{"compound": "a free-standing (001) film of 7 cation layers cut from monoclinic (P21/c) HfO2", "system": "bare", "method": "HSE06 on r²SCAN+rVV10 geometries", "remark": "not checked against measurements; the k-mesh can miss a band edge", "ionisation potential averaged over the two faces [eV]": 8.11, "electron affinity E_vac − EC (avg. of both sides) [eV]": 2.85, "calculated band gap (counting any surface states) [eV]": 5.25}
{"compound": "(111) slab in vacuum with 5 cation layers cleaved from bulk cubic ZrO2 (space group P-43m)", "system": "at +1.5% biaxial strain, bare, held to its symmetry", "method": "r²SCAN+rVV10", "remark": "not checked against measurements; keeps its phase only while its symmetry is held; the k-mesh can miss a band edge", "ionization energy (IE) on the side with the higher vacuum energy [eV]": 6.84, "ionization energy (IE) on the side with the lower vacuum energy [eV]": 6.75, "depth of the conduction band minimum below the higher of the two surface vacuum levels [eV]": 2.83, "electron affinity of the surface with the lower vacuum level [eV]": 2.75, "calculated band gap (counting any surface states) [eV]": 4.00}
{"compound": "vacuum-separated Hf0.5Zr0.5O2 (101) slab containing 8 cation planes and constructed from the non-centrosymmetric orthorhombic structure (space group Pca2_1)", "system": "[001] polar axis, Hf and Zr on alternating atomic planes, pristine surfaces", "method": "HSE06 on r²SCAN+rVV10 geometries", "remark": "this method missed its lab check; the k-mesh can miss a band edge", "IE from the bulk valence band edge (P⁺ face) [eV]": 6.23, "ionization energy from the bulk VBM at the negative polar surface [eV]": 8.49}